Crystal, System, Functional, Remark, Result
CHCHO* dissociation into HCO* and CH* on Mo(110), -, optB88-vdW//rev-vdW-DF2, not checked against measurements, ΔrE for separately adsorbed species -0.50 eV
clean (111) surface of copper, "reaction [C4H9S]* + Ru(tmm)(CO)3 → [C4H9S]Ru(tmm)(CO)2* + CO (Ru(tmm)(CO)3 = tricarbonyl(trimethylenemethane)ruthenium) at a full inhibitor layer of diethyl sulfide (bound by Et2S → C4H9S* + ½ H2; 2.7 per nm²), in-plane cell area 1.48 nm²", r2SCAN+rVV10, an unconfirmed saddle, atoms-in-molecules (AIM) charge of the reacting S atom at the transition state -0.03 e; atoms-in-molecules (AIM) charge of the reacting Ru atom at the transition state 0.84 e; atoms-in-molecules (AIM) charge of the reacting C atom at the transition state 1.08 e
bare monoclinic-phase HfO2 (-111) substrate, "surface O atom (bonded to O and 2 Hf; 1.5 Å below the adsorbate-free surface's top heavy atom; one of 2 alike) beside reacted XeF2 (split into Xe (on Hf) and 2 × F (on Hf)), coverage 0.76 × 10¹⁴ cm⁻²", r2SCAN ΔSCF on r2SCAN+rVV10 geometries, "its lab check passed, but had no case like this; other products may be lower; less sure, as electrons probably drifted into a level that the hole pulls down", "O 1s core-level binding energy (CLBE, from the surface's pre-adsorption vacuum level, aligned to one measured peak) 537.25 eV; O 1s BE shift from the substrate signal 1.77 eV; final-state relaxation term in BE(O 1s) − BE(substrate O 1s) 0.20 eV"
V_O point defect at the 180° DW on (100) in o-ZrO2 (Pca2_1), "with the tetragonal pattern reversed and the polar layers in register, charge 0, defect at (0.25, 0.75, 0.25) of the non-polar parent's cell, 3-fold O site, one defect per 51 Å² of wall", r2SCAN on r2SCAN+rVV10 geometries, not checked against measurements; the wall slides freely from some places, "binding energy of the defect to the domain wall, positive for attraction 0.350 eV"
clean (110) surface of RuAl, "surface Ru atom (bonded to 6 Al and 4 Ru, and to P of the adsorbate; 0.1 Å above the adsorbate-free surface's top heavy atom) beside intact adsorbed PH3, coverage 1.00 × 10¹⁴ cm⁻²", PBEsol ΔSCF on r2SCAN+rVV10 geometries, "its lab check passed, but had no case like this; its calibration, in a metal, may not carry over; at best metastable, as a reacted form is lower", Ru 3d5/2 XPS peak position on a Fermi-referenced binding-energy scale calibrated with one measured line 278.92 eV
"N2(a) → 2 N(a), RhAl(110), Al/Rh termination", -, RPBE//rev-vdW-DF2, not checked against measurements, ΔrE for separately adsorbed species 1.35 eV
entrance-channel complex of the gas-phase Al(C2H5)3 + OH → Al(C2H4)(C2H5)2 + H2O abstraction, S = 1/2, ωB97X-D3(BJ), -, length of the C–H bond that is cleaved in the reaction 1.10 Å; Mayer bond order (MBO) of the C–H bond cleaved during the reaction 0.97; O–H distance (bond formed in the reaction) 3.05 Å; Mayer bond order (MBO) of the O–H bond created during the reaction 0.00
gas-phase DEA reaction InFBr + e⁻ → InBr⁻ + F, -, r2SCAN-D4//ωB97X-D3(BJ), not checked against measurements, reaction threshold energy from thermochemistry at 0 K 2.31 eV
gas-phase dissociative ionization e⁻ + Ga(SMe)3 → Ga(SMe)2 + SMe⁺ + 2 e⁻, -, r2SCAN-D4//ωB97X-D3(BJ), not checked against measurements, reaction threshold energy from thermochemistry at 0 K 12.31 eV
amorphous In-Ga-Zn-O (In:Ga:Zn = 1:3:2), "O atom (bonded to 1 In and 2 Ga at 1.84 to 2.19 Å), melt-quench model no. 5, without defects", r2SCAN with semicore states, such values missed their lab check; a learned potential made the glass, NQCC C_Q for ¹⁷O 4.35 MHz
cyclo[C(CH2CH2)CH(O)CHCHCHCH](ads) + O(ads) → cyclo[C(CH2CH)CH(O)CHCHCHCH](ads) + OH(ads) on Ru(10-11), -, optB88-vdW//rev-vdW-DF2, the same calculation in rev-vdW-DF2 missed its lab check, Ea relative to separately adsorbed reactants 1.31 eV
amorphous In-Ga-Zn-O (In:Ga:Zn = 1:1:2), "In atom (bonded to 4 O; to 5 O without the defect; 3.23 Å from the defect) at interstitial H (charge +1; as a hydroxyl; nearest metals Zn at 2.3 Å, Ga at 2.4 Å, Ga at 2.7 Å, Zn at 2.9 Å and Zn at 3.1 Å)", r2SCAN meta-GGA, "not checked against measurements; a learned potential made the glass; includes a lasting rearrangement of the glass; without the cell's charged background, about 0.2 eV higher per unit of positive charge; with the core hole its sign may differ", "initial-state In 1s core-level shift (CLS) from the mean In binding energy in the defect-free film 0.47 eV; initial-state contribution to the In 1s binding energy shift, referenced to the same atom with no defect present 0.31 eV"